r²SCAN run on Ti2MnIr2AgGa2 (P-4m2) finished: Ti 3d PDOS at E_F (states/eV/Ti atom) = 0.80, Mn 3d PDOS at E_F (states/eV/Mn atom) = 0.59, Ir 5d PDOS at E_F (states/eV/Ir atom) = 0.38, Ag 4d PDOS at E_F (states/eV/Ag atom) = 0.14, Ga 4s PDOS at E_F (states/eV/Ga atom) = 0.022, Ga 4p PDOS at E_F (states/eV/Ga atom) = 0.31